Calculated properties

With DFT-r2SCAN, we obtain for NdZnSbO (P4/nmm) a root-mean-square displacement of Nd along one axis at 298 K of 0.084 angstrom, a root-mean-square displacement of Zn along one axis at 298 K of 0.126 angstrom, a root-mean-square displacement of Sb along one axis at 298 K of 0.107 angstrom and a root-mean-square displacement of O along one axis at 298 K of 0.088 angstrom. Calculations on CsMnP (P4/nmm) with r2SCAN+rVV10 yield a calculated smallest valence-to-conduction band separation at the same k-point of 0.89 eV. Calculations on WMoTeSe3 (P-6m2) (at 600 K) with r2SCAN+rVV10 yield a median group velocity of heat-carrying phonons along the direction of highest thermal conductivity of 2.1 km/s and a median relaxation time τ of the heat carriers in the direction of maximum thermal conductivity of 21 ps. With r2SCAN+rVV10, we obtain for NaSn(C2O4)F·H2O (P-1) an rms displacement of O along the a axis at 298 K of 0.128 angstrom, a r.m.s. amplitude of vibration of oxygen parallel to the b axis at 298 K of 0.183 angstrom, a root mean square atomic displacement (O, ∥ c, 298 K) of 0.133 angstrom, an rms displacement of F along the a axis at 298 K of 0.166 angstrom, a r.m.s. amplitude of vibration of fluorine parallel to the b axis at 298 K of 0.145 angstrom and a root mean square atomic displacement (F, ∥ c, 298 K) of 0.131 angstrom. Calculations on Sn2WO5 (P21/c) with DFT-HSE06 yield an electronic contribution to the dielectric constant of 5.08, a real part of the refractive index of 2.25, a birefringence Δn of 0.237, a normal-incidence reflectance below the band gap of 0.148 and an optical polarizability of 18.0 Å³ per formula unit. With r2SCAN+U, we obtain for double perovskite Ca2FeSbO6 (at 300 K) a size of cubic forces relative to harmonic forces in per cent for classical thermal motion of 14, a percentage of the inverse lifetime of heat-carrying phonons due to four-phonon collisions of 9 and a percentage contribution of tunneling to thermal conductivity of 9. With DFT-r2SCAN, we obtain for chalcopyrite copper iron sulfide a percentage lattice strain Δa/a at 1% volume dilatation of 0.32 and a percentage change in lattice constant c for a volume change of 1% of 0.36. Calculations on Sn3GeO8 (Immm) with DFT-r2SCAN yield a thermal expansion contribution to the band gap temperature coefficient at 300 K of -0.15 meV/K, a lattice expansion contribution to the zero-point renormalization of the band gap of -79 meV and a thermal expansion contribution to the band gap renormalization at 300 K (including zero-point expansion) of -99 meV.